First-principles data

Compound; Symmetry; System; Functional; Cubic forces at classical thermal displacements percent of harmonic; Four phonon percent of heat carrying phonons scattering; Tunnelling percent of conductivity
CaSn2F6; C2/c, no. 15; temp. 300 K; DFT-r2SCAN; 22; 11; 35
RbEuO2; R-3m; at 600 K; DFT-r2SCAN; 26; 20; 6
Co2FeO4; Imma, no. 74; temp. 300 K; r2SCAN+U; 16; 4; 1
Gd3AlCrS7; P1; at 300 K; DFT-r2SCAN; 18; 5; 20
ZnInAlS4; I-4, no. 82; temp. 300 K; DFT-r2SCAN; 18; 9; 1
VOBr; Pmmn; at 600 K; r2SCAN+U+rVV10; 23; 26; 4
La2GeI2; P-3m1, no. 164; temp. 300 K; r2SCAN+rVV10; 22; 10; 2
dolomite-type BaSn(BO3)2; -; temp. 600 K; DFT-r2SCAN; 20; 28; 19
Mg4ZrN4; P-1, no. 2; temp. 600 K; DFT-r2SCAN; 20; 19; 23
Sm3(BO3)S3; P-1; at 300 K; DFT-r2SCAN; 14; 8; 8
CuMg2(AsO4)2; P-1, no. 2; temp. 600 K; DFT-r2SCAN; 23; 11; 11
HgCd2Te3; Cmc2_1, no. 36; temp. 300 K; r2SCAN+rVV10; 26; 33; 14
La3CrWO6S3; P6_3/m, no. 176; temp. 600 K; DFT-r2SCAN; 21; 10; 22
MgCdSe2; P3m1, no. 156; temp. 300 K; r2SCAN+rVV10; 24; 22; 1
CuAlSnSe4; I-4, no. 82; temp. 600 K; r2SCAN+rVV10; 27; 19; 4
monoclinic Ga2Se3; -; temp. 600 K; DFT-r2SCAN; 25; 16; 5